We ran GAM on BiSe2 (P-1, no. 2) (under 2 GPa pressure) and found that its hole effective mass m_h* harmonically averaged over directions is 0.252 m_0.
When ordered Ba0.5Sr0.5Ni3 (R-3m, no. 166) (under 6 GPa pressure) is calculated with MS1, the electronic DOS in a window of about ±0.2 eV centered on the Fermi energy is 0.772 states/eV per atom.
When thortveitite-type Mg2As2O7 (C2/m) (+2% uniaxial strain along [010]) is calculated with HSE06+BSE, the binding energy of the lowest Q = 0 exciton is 0.758 eV, the E_opt (first bright exciton) is 4.582 eV, the onset energy of strong light absorption (abs. coeff. 10/μm) is 4.460 eV, the spectral reflectance at 589 nm is 8.658 % and the index of refraction at 589 nm is 1.834.
When Co3RuNi4Si4 (P-1) is calculated with PBEsol, the average volume per atom is 11 Å³/atom.
We ran PBEsol on Co6PdPt (P4/mmm, no. 123) (+3.6% [110] uniaxial strain) and found that its mean lateral strain ε_lat is -1.010 %.
We ran MACE-MPA-0 (machine-learned potential) on FeLa3Mg (Pm-3m, no. 221) and found that its lowest Γ-point phonon frequency excluding acoustic modes (imaginary reported as negative) is -51.44 cm^-1.
When HfIn2MgO6 (R-3, no. 148) (-1.5% [1-100] uniaxial strain) is calculated with LDA, the calculated band gap is 2.6 eV.
When GaRhZr (P-62m, no. 189) is calculated with r²SCAN, the calculated density is 8.658 g cm⁻³, the mean nearest-neighbor separation is 2.668 Å and the smallest separation between any rhodium atom and another atom is 2.581 Å.
When Au2Si (Fm-3m, no. 225) is calculated with AM05, the electronic DOS in a window of about ±0.2 eV centered on the Fermi energy is 0.357 states/eV per atom and the average v_F is 11.71 10⁵ m/s.
When Ba3O9Ti2Zr (P-3m1, no. 164) is calculated with GW (G0W0 from HSE06), the calculated band gap is 4.0 eV.
When Sc2FeAl4Ga2 (I4/mmm) (on the lattice of Sc2FeAl4Si2) is calculated with HSEsol, the electronic DOS in a window of about ±0.2 eV centered on the Fermi energy is 0.319 states/eV per atom.
When In2Ti2O7 (C2/m) (+2% biaxial strain in the (001) plane) is calculated with mBJ, the calculated band gap is 4.5 eV.
We ran MACE-MPA-0 (machine-learned potential) on MoNb2V (P4/mmm, no. 123) and found that its B_0 is 188 GPa.
When MgLiP (P4/nmm) is calculated with r²SCAN, the arithmetic mean of the Voigt and Reuss shear moduli is 50.02 GPa, the Young's modulus (Voigt–Reuss–Hill average) is 118.0 GPa, the C11 is 156.0 GPa, the C12 is 5.09 GPa and the C13 is 27.34 GPa.
When C18H4Cl4As4S4 (P-1, no. 2) (+3% strain along [001], no Poisson relaxation) is calculated with LDA, the calculated smallest direct gap is 0.759 eV.
We ran PBEsol on CdLa2O2PdSb2 (P-4m2, no. 115) and found that its average volume per atom is 21 Å³/atom.
We ran EAM (force field) on TiTaCo3Ag (R3m) (remark: without LO-TO splitting) and found that its top zone-centre optical mode is 382 cm^-1.
We ran PBEsol+DMFT on WC-type NNb ([0001]–[11-20] shear strain: +3%) and found that its highest long-lived on-site d-electron moment in the paramagnetic (PM) phase is 0.000 Bohr magnetons, its maximum equal-time d-shell moment is 1.568 Bohr magnetons and its quasiparticle mass renormalization is 1.078.
When ordered TiTa0.5Nb0.5Co6 (P4/mmm, no. 123) (+1.6% [100] uniaxial strain) is calculated with WC, the electronic DOS in a window of about ±0.4 eV centered on the Fermi energy is 1.266 states/eV per atom.
We ran mBEEF on Al6CuNiPt2 (Amm2, no. 38) (remark: doubtful: it includes the strain energy of another functional's geometry) and found that its formation enthalpy is -0.7 eV atom⁻¹.
When Cu2FN (I4_1/amd, no. 141) is calculated with r²SCAN, the calculated density is 6.433 g cm⁻³, the mean nearest-neighbor separation is 2.014 Å, the lattice parameter a is 4.021 Å, the lattice constant c is 10.23 Å and the average distance from the Cu site to its 5 nearest neighbors is 2.069 Å.
We ran r²SCAN on C15 Co2Zr ((001) in-plane biaxial strain of +0.5%) (remark: without LO-TO splitting) and found that its top zone-centre optical mode is 300 cm^-1.
We ran vdW-DF3-opt1 on Hf2N2Se (Immm, no. 71) (remark: doubtful) and found that its m_e* is 0.42 m_0.
When MnPt2Zr (P4/mmm, no. 123) is calculated with SCAN+rVV10, the electronic DOS in a window of about ±0.2 eV centered on the Fermi energy is 0.531 states/eV per atom, the average v_F is 3.895 10⁵ m/s, the spin polarization near E_F is -78.93 % and the largest local spin magnetic moment μ_spin is 3.404 Bohr magnetons.